Calculated properties

Calculations on gaseous CrCp(CO)2(NO) (name: dicarbonyl(cyclopentadienyl)(nitrosyl)chromium) with binary-encounter-Bethe (BEB) theory on G0W0 levels//ωB97X-D3(BJ) (remark: not checked against measurements) yield an electron-impact TICS at 50 eV of 22.6 Å², an electron-impact TICS at 70 eV of 24.6 Å², an electron-impact TICS at 100 eV of 24.7 Å², an electron-impact TICS at 200 eV of 20.6 Å², an electron-impact TICS at 500 eV of 12.6 Å² and an electron-impact TICS at 1000 eV of 7.79 Å².

Calculations on gaseous ZrCl2(OtBu) (name: (tert-butoxo)dichlorozirconium) with binary-encounter-Bethe (BEB) theory on G0W0 levels//ωB97X-D3(BJ) (remark: not checked against measurements) yield an electron-impact TICS at 50 eV of 23.4 Å², an electron-impact TICS at 70 eV of 24.6 Å², an electron-impact TICS at 100 eV of 23.8 Å², an electron-impact TICS at 200 eV of 18.8 Å², an electron-impact TICS at 500 eV of 11.0 Å² and an electron-impact TICS at 1000 eV of 6.62 Å².